Computed values

| crystal | symmetry | system | method | remark | defect formation enthalpy ΔH_f [eV] |
|---|---|---|---|---|---|
| Ga2Al2N3P | No. 35 | Al_Ga^0 center, 32-atom cell, from the pure elements | HSE | - | -1.35 |
| RuPtNi2Al4 | No. 99 | V_Al^0 center (next to 6 Al, 4 Ni and 4 Pt), 32-atom cell, from the pure elements | vdW-DF-cx | doubtful: it includes the strain energy of another functional's geometry | 2.10 |